Simulation summary

Crystal  Case  expt.  Theory  Theoretical band gap [eV]
(0001)-oriented hcp Cu surface  10.3 Å thin film  bulk Cu (phase not stated): band gap 0 eV (a metal, no gap)  DFT-r2SCAN  0.0